Computed values

According to PET-MAD (a learned potential), the Si⁰ → Si²⁺ → O hop of S in Si(001)/SiO₂ interface model B (entry 33, d_Si-Si = 2.37 Å, θ_Si-O-Si = 143°, strain ε = +1.0%, q = +1) has a defect formation energy E_form (atom referenced to its energy in c-Si, reference host in the same charge state) of -0.685 eV and a net energy change on hopping of 1.78 eV.

According to HSE, Se hopping along O-Si⁴⁺-O in amorphous SiO2, model B (around 110: Si-O-Si 144° and 135°) at -2.1% strain with charge -1 has a defect formation energy E_form (atom referenced to its energy in c-Si, reference host in the same charge state) of -0.483 eV, a net energy change on hopping of 2.40 eV and an E_mig of 2.40 eV.

At the HSE level, Ne migration in the +1 charge state along O-Si⁴⁺-O at the Si(001)/SiO₂ interface under +2.0% strain (model B, around site 16, Si-O-Si angles 143° and 152°) shows a defect formation energy E_form (atom referenced to its energy in c-Si, reference host in the same charge state) of -2.74 eV and an E_mig of 0.221 eV.

According to r²SCAN (VASP, relaxed), boron migrating across linkage 21 (Si²⁺-O-Si⁴⁺, bond angle of 150 degrees) at the interface between Si(001) and SiO₂ (model B, system charge +1) has a defect formation energy E_form (atom referenced to its energy in c-Si, reference host in the same charge state) of 2.08 eV and a net energy change on hopping of 0.124 eV.

According to HSE, hydrogen diffusion via Si⁰–Si²⁺–O at the +1.0% strained Si(001)/SiO₂ interface (model A, entry 30, d(Si–Si) = 2.39 Å, ∠Si–O–Si = 141°) for charge q = +1 has a defect formation energy E_form (atom referenced to its energy in c-Si, reference host in the same charge state) of -1.53 eV, a net energy change on hopping of 0.129 eV and an E_mig of 1.73 eV.

At the PET-MAD (a learned potential) level, the calcium defect of charge +1 moving along an O-Si⁴⁺-O unit in the amorphous SiO₂ network (structure A, around site 40, 128° and 128° Si-O-Si bridges) shows a defect formation energy E_form (atom referenced to its energy in c-Si, reference host in the same charge state) of -1.69 eV and a net energy change on hopping of -0.800 eV.

At the HSE level, As migration in the +1 charge state along the Si⁰-Si³⁺-O pathway at the Si(110)/SiO₂ interface (model C, entry 9, Si-Si bond length 2.34 Å, Si-O-Si bond angle 134°) shows a defect formation energy E_form (atom referenced to its energy in c-Si, reference host in the same charge state) of 2.07 eV, a net energy change on hopping of 0.820 eV and an E_mig of 1.32 eV.

According to HSE, O hopping along Si⁰-Si¹⁺-O at a Si(111)/SiO2 interface, model E (entry 21: Si-Si 2.38 Å, Si-O-Si 127°) at -1.5% strain with charge +1 has a defect formation energy E_form (atom referenced to its energy in c-Si, reference host in the same charge state) of -0.909 eV, a net energy change on hopping of 5.22 eV and an E_mig of 5.22 eV.